Computed values

| crystal | symmetry | system | functional | remark | result |
|---|---|---|---|---|---|
| In7N6As | #1 | V(In)^{0} center (site 1 of 7), 28-atom supercell | r2SCAN+D4 | - | density of states within about 0.4 eV of the Fermi level 0.095 states/eV per atom |
| Cd2Hg4S5Te | P3 | - | PET-OMat-S (machine-learned potential) | - | shear modulus (Hill average) 15.29 GPa; Young's modulus (Hill average) 41.38 GPa; elastic constant C11 68.63 GPa; elastic constant C12 40.10 GPa; elastic constant C13 31.77 GPa; elastic constant C33 78.56 GPa |
| PtPd2Te3Se3 | #146 | sheet, 4 monolayers | r2SCAN+rVV10 | - | cleavage energy 0.7 J/m2 |
| Cr8Rh | I4/mmm | - | OFR2 | doubtful: it includes the strain energy of another functional's geometry | formation energy 0.1 eV/atom |
| Ba2AuN | #160 | (11-20) surface plane, slab thickness = 6.0 Å | BEEF-vdW | - | electron affinity 2.4 eV |
| TiCu2 | - | (10-10) film, about 7 Å thick, with Ir for the outermost Cu | PBEsol | - | density of states within about 0.2 eV of the Fermi level 0.913 states/eV per atom |
| HfWCr4 | #216 | Ti(Cr) center, sublattice concentration 1/16 | MACE-MPA-0 (machine-learned potential) | - | substitution energy 0.3 eV |
| V4AuCuC2 | #187 | (11-20) surface plane, slab thickness = 7.2 Å | GAM | doubtful: it includes the strain energy of another functional's geometry | surface energy 2.5 J/m2 |
| ScOI | - | sheet | HISS | - | electron affinity 3.1 eV |
| Pt3Cu | #166 | (11-20) surface plane, slab thickness = 8.2 Å | HSE06 | doubtful: it includes the strain energy of another functional's geometry | surface energy 2.1 J/m2 |
| CoCuAl3 | #160 | (11-20) surface plane, slab thickness = 6.8 Å | r2SCAN | doubtful | work function 4.2 eV |
| Cu2GaAl3 | P-4m2 | neutral Al vacancy (site 3 of 3), 48-atom cell | r2SCAN+SOC | - | density of states within about 0.4 eV of the Fermi level 0.322 states/eV per atom |
| B3N2P | #119 | (100) surface plane, slab thickness = 8.3 Å | HSE06 | - | ionization potential 5.1 eV |
| Ag2SnSe3 | Cmc21 | - | HSE06 | doubtful | hole mass (harmonic mean over directions) 0.247 m_e |
| V2Ta3Nb2C7 | R3m | O substituting for C (site 3 of 7), 4.76% O | HSE12s | - | density of states within about 0.4 eV of the Fermi level 0.284 states/eV per atom |
| Ag2CdSnSe4 | #6 | - | B3LYP | doubtful | calculated widest gap near the Fermi level 0.318 eV; calculated gap between filled and empty levels 0.318 eV |
| AuAl | I4/mcm | Ni substituting for Al, 1 in 16 | PBEsol | - | substitution energy 1.3 eV |
| L12 TiPt3 | #221 | - | MVS | - | density of states within about 0.4 eV of the Fermi level 0.784 states/eV per atom |
| Pt2PdAl | #69 | - | optB88-vdW | - | density of states within about 0.4 eV of the Fermi level 0.554 states/eV per atom |
| Hf4ZrS10 | #12 | sheet, thickness 1 layer | rev-vdW-DF2 | - | ionization potential 6.5 eV |
| TiNb2Mo3 | #123 | (110) surface plane, slab thickness = 4.5 Å | PBEsol | - | surface energy 2.7 J/m2 |
| LaIrO4 | #14 | Rh(Ir) center, sublattice concentration 1/4 | PBEsol | doubtful | substitution energy 0.2 eV |
| CaFe2Al3 | #63 | V(Ca)^{0} center, 24-atom cell, μi = μi(pure element) | r2SCAN | doubtful: it includes the strain energy of another functional's geometry | formation energy 2.5 eV |
| YZnRhGe2 | #119 | V(Rh)^{0} center, 25-atom supercell | HSE06 | - | density of states within about 0.4 eV of the Fermi level 0.281 states/eV per atom |